Computed values

Compound	System	Theory	Remark	Lower limit of the common logarithm of the Cu(111)-to-HfO<sub>2</sub> uptake-rate ratio at 150 °C	log10(uptake rate on Cu(111) / uptake rate on HfO<sub>2</sub>) at 150 °C, upper limit
bare Cu(111) versus amorphous HfO2 with 6.7 OH per nm²	initial uptake of (cyclopentadienyl)tris(dimethylamido)hafnium after the inhibitor methanethiol (100 Pa; a full layer wherever it stays), precursor at 10 Pa	transition-state theory on r²SCAN+rVV10 (no better than guessing on published processes)	this method missed its lab check on sticking probabilities; first steps on ideal surfaces, not a film's selectivity; one patch of a glass that a learned potential made; the limits are for a further step that takes 1 s or no time; this approach missed its lab check on selectivity; uptake on HfO2 may be too low	-15.8	-2.0